Simulation summary

| Crystal | Symmetry | Functional | Formation energy [eV per atom] |
|---|---|---|---|
| La₂Mg₅Zn₁₂ | R3̄m | r2SCAN | -0.23 |
| Zr₂RhPd₅ | Pbam | r2SCAN | -0.83 |
| Au₇Zn₃ | C2/m | r2SCAN | -0.15 |
| Ag₅AuZn₆ | Immm | r2SCAN | -0.07 |